Simulation summary

At the HSE06 level, cubic Sc4Pd3PtSb4 (P-43m) (remark: doubtful: it includes the strain energy of another functional's geometry) shows an alloy formation enthalpy from the F-43m parent compounds ScPdSb and ScPtSb of 1.672 meV/atom.